Simulation summary

Q: What does transition-state theory on HSE06//r²SCAN+rVV10 with r²SCAN+rVV10's prefactor give for a single S adatom on monolayer h-BN (remark: the same calculation in r2SCAN+rVV10 missed its lab check on barriers; assumes that the spin changes freely along the path)?
A: The rate per path of hopping in the easiest direction (25 °C) is 19000 s⁻¹, the rate per path of hopping in the easiest direction (100 °C) is 1.4e+06 s⁻¹, the rate per path of hopping in the easiest direction (250 °C) is 2e+08 s⁻¹ and the rate per path of hopping in the easiest direction (400 °C) is 3e+09 s⁻¹.

Task: estimate the HSE06 result for Pb on Cd's site in zinc-blende CdTe in F-43m (net spin 0 μB at charge +2 and 1 μB at charge +1) (remark: such barriers missed their lab check, and real ones can be far lower).
Answer: Marcus capture barrier (electron capture at charge +2) 1.31 eV, classical capture barrier from the configuration-coordinate curves (hole capture at charge +1) 0.04 eV and Marcus capture barrier (hole capture at charge +1) 0.04 eV